{"compound": "Zr₂Al₃", "space_group": "Fdd2", "system": "(100) face, d_slab = 9.6 Å", "method": "DFT (LDA)", "calculated bandgap [eV]": 0.0}
{"compound": "KGeTaS5", "space_group": "P-1", "system": "Zr substituting for Ta, 1 in 6", "method": "DFT-HSE06", "calculated maximum gap around the Fermi energy [eV]": 1.800, "calculated occupied-unoccupied gap [eV]": 0.000}